PET-MAD-S 1.6 (machine-learned potential) gives V substituting for W in WO3 in P-421m (1 in 8) a ΔE_sub of 1.61 eV.
DFT (PBE) predicts that S incorporated on the P sublattice in trigonal MgCdPI in P3m1 (under -1% of biaxial strain in the (0001) plane (on the ordered crystal's own axes), 1 in 9) (remark: doubtful) has a ΔE_sub of -0.35 eV.
SevenNet-l3i5 (machine-learned potential) predicts that Sb incorporated on the Ge sublattice (site 2 of 2) in monoclinic Ge3Si7 in Cm (1 in 9) has a ΔE_sub of 0.86 eV.
r²SCAN+rVV10 predicts that Sn incorporated on the Sb sublattice in rosiaite-type PbSb2O6 (1 in 12) has a ΔE_sub of 0.82 eV.
DFT (r2SCAN) gives As incorporated on the Si sublattice (site 8 of 8) in monoclinic GeSi2 in Cm (1 in 16) (remark: doubtful: it includes the strain energy of another functional's geometry) a ΔE_sub of 0.50 eV.
DFT (PBE) gives Y incorporated on the Lu sublattice in rock-salt LuSe (1 in 16) (remark: doubtful) a ΔE_sub of -0.41 eV.
DFT (PBEsol) gives Br incorporated on the Te sublattice in tetragonal Mg2TeSe in P-4m2 (1 in 8) (remark: doubtful: it includes the strain energy of another functional's geometry) a ΔE_sub of 0.39 eV.
MACE-MPA-0 (machine-learned potential) predicts that Al incorporated on the Ca sublattice in rhombohedral CaCdF4 in R-3m (1 in 4) has a ΔE_sub of 2.19 eV.
DFT (r2SCAN) gives Mg substituting for Al (site 2 of 3) in GaAlP2 in P3m1 (1 in 9) (remark: doubtful) a ΔE_sub of 1.32 eV.
PET-OMAD-S (machine-learned potential) predicts that C incorporated on the N sublattice (site 3 of 4) in monoclinic AlInN2 in Cm (1 in 16) has a ΔE_sub of 3.53 eV.
DFT (PBEsol) gives Ga incorporated on the Cd sublattice (site 6 of 6) in trigonal Cd3SSeTe in P3m1 (1 in 18) a ΔE_sub of 0.83 eV.
rev-vdW-DF2 gives In incorporated on the Mo sublattice in hexagonal TiMoTe4 in P-6m2 (1 in 4) a ΔE_sub of 2.51 eV.
PW91 gives Sr incorporated on the Ba sublattice in tetragonal Ba2ZrSnO6 in P4/mmm (1 in 6) (remark: doubtful: it includes the strain energy of another functional's geometry) a ΔE_sub of 0.17 eV.
DFT (PBE) predicts that P incorporated on the S sublattice (site 2 of 2) in rhombohedral Cd3SSe2 in R3 (1 in 4) has a ΔE_sub of 2.25 eV.
SevenNet-l3i5+D3(BJ) (machine-learned potential) predicts that Cl incorporated on the S sublattice (site 1 of 3) in monoclinic Bi4S3Te3 in Cm (1 in 9) has a ΔE_sub of -0.39 eV.
PET-OMAD-S (machine-learned potential) predicts that La incorporated on the Lu sublattice (13-fold site) in hexagonal Lu8Te in P-62m (1 in 24) has a ΔE_sub of -0.07 eV.
DFT (PBE) gives Al substituting for Mg in MgZn2O3 in I-4m2 (under -2.4% of biaxial strain in the (001) plane, 1 in 5) (remark: doubtful: it includes the strain energy of another functional's geometry) a ΔE_sub of -0.76 eV.
PET-OMat-S (machine-learned potential) predicts that C incorporated on the N sublattice (next to 3 Mg and 2 Sn) in hexagonal MgSnN2 in P-6m2 (1 in 16) has a ΔE_sub of 3.62 eV.
DFT (r2SCAN) predicts that N incorporated on the O sublattice in cristobalite-type GeO2 in P4_12_12 (1 in 16) (remark: doubtful: it includes the strain energy of another functional's geometry) has a ΔE_sub of 4.63 eV.
DFT (PBE) gives O incorporated on the N sublattice (next to 5 Sc) in monoclinic Sc3GaN4 in Pm (1 in 16) a ΔE_sub of -2.34 eV.
DFT (PBEsol) gives Zr incorporated on the Ti sublattice (8-fold site) in hexagonal Ti5Si3C in P6_3/mcm (1 in 20) a ΔE_sub of 0.65 eV.
DFT (PBE) predicts that Cr incorporated on the Fe sublattice in tetragonal FeIn2S4 in I4_1/amd (1 in 4) has a ΔE_sub of 0.06 eV.
DFT (LDA) predicts that S incorporated on the Se sublattice in CdI2-type SnSe2 (1 in 18) (remark: doubtful: it includes the strain energy of another functional's geometry) has a ΔE_sub of -0.24 eV.
PET-OMat-S (machine-learned potential) predicts that Ge incorporated on the Be sublattice in cubic Be4NiSi in F-43m (1 in 16) has a ΔE_sub of 2.56 eV.
PET-MAD-S 1.6 (machine-learned potential) gives Si incorporated on the C sublattice in tetragonal Ti2CN in P4/mmm (1 in 8) a ΔE_sub of 3.71 eV.
PET-OMat-S (machine-learned potential) gives Bi incorporated on the Te sublattice in trigonal Sn2S2SeTe in P3m1 (under +1% of biaxial strain in the (0001) plane (on the ordered crystal's own axes), 1 in 4) (remark: doubtful: it includes the strain energy of another functional's geometry) a ΔE_sub of 0.16 eV.
r²SCAN+rVV10 gives V substituting for Mo (site 2 of 2) in delta-MoN in P63mc (1 in 16) a ΔE_sub of -1.33 eV.
PET-MAD-S 1.6 (machine-learned potential) predicts that As incorporated on the Sb sublattice in hexagonal SrCuSb in P6_3/mmc (1 in 8) has a ΔE_sub of -0.22 eV.
vdW-DF2 gives P incorporated on the S sublattice in 1T-TiS2 in P-3m1 (under +1.5% of biaxial strain in the (0001) plane, 1 in 18) (remark: doubtful: it includes the strain energy of another functional's geometry) a ΔE_sub of 2.36 eV.
DFT (PBE) predicts that Nb incorporated on the Mo sublattice in orthorhombic W2MoSi6 in C222 (1 in 4) (remark: doubtful: it includes the strain energy of another functional's geometry) has a ΔE_sub of -0.37 eV.
DFT (PBEsol) gives N incorporated on the C sublattice (next to 3 Hf and 3 Ta) in trigonal HfTa2C3 in P-3m1 (1 in 12) a ΔE_sub of -1.52 eV.
SevenNet-l3i5 (machine-learned potential) predicts that S substituting for N in Ge3N4 in I-43d (1 in 16) has a ΔE_sub of 1.74 eV.